First-principles data

[DFT-r2SCAN] TiRhPtIn (I-4m2): ab-plane electron-phonon resistivity at room temperature = 37.08 μΩ cm, phonon contribution to the c-axis resistivity at room temperature = 13.12 μΩ cm, dimensionless electron–phonon coupling λ_el-ph = 0.106, electron mean free path λ (300 K) = 19.19 nm
[DFT-r2SCAN] Ti2N (P-31m, No. 162): ab-plane electron-phonon resistivity at room temperature = 105.8 μΩ cm, phonon contribution to the c-axis resistivity at room temperature = 103.9 μΩ cm, dimensionless electron–phonon coupling λ_el-ph = 0.645, electron mean free path λ (300 K) = 1.968 nm
[DFT-r2SCAN] HfZrSn2As2 (P4mm, No. 99): ab-plane electron-phonon resistivity at room temperature = 23.82 μΩ cm, phonon contribution to the c-axis resistivity at room temperature = 59.86 μΩ cm, dimensionless electron–phonon coupling λ_el-ph = 0.728, electron mean free path λ (300 K) = 5.466 nm
[DFT-PBEsol] Ag3CuAl2 (P3m1): ab-plane electron-phonon resistivity at room temperature = 8.790 μΩ cm, dimensionless electron–phonon coupling λ_el-ph = 0.287, electron mean free path λ (300 K) = 15.89 nm